Simulation summary

Formula & Functional & Vibrational contribution to the free energy at 50 K [meV/atom] & Vibrational contribution to the free energy at 100 K [meV/atom] & Vibrational contribution to the free energy at 200 K [meV/atom] & Vibrational contribution to the free energy at 298 K [meV/atom] & Vibrational contribution to the free energy at 600 K [meV/atom] & Vibrational contribution to the free energy at 1000 K [meV/atom] \\
\hline
PbO-type FeSe & r2SCAN+rVV10 & 31 & 27 & 8 & -23 & -158 & -397 \\